First-principles data

Q: What does SevenNet-l3i5 (machine-learned potential) give for HfTiCr2N4 in P2/m?
A: The formation enthalpy is -1.02 eV atom⁻¹.

Q: What does rSCAN give for HfSi3C2Ge2 in P3m1 (remark: doubtful: it includes the strain energy of another functional's geometry)?
A: The formation enthalpy is 0.12 eV atom⁻¹.

Q: What does PBEsol give for ordered Ge0.875Sn0.125 in No. 156?
A: The formation enthalpy is 0.04 eV atom⁻¹.

Q: What does PBEsol give for a two-dimensional (2D) nanosheet of SnZrS2Se2?
A: The formation enthalpy is -0.83 eV atom⁻¹.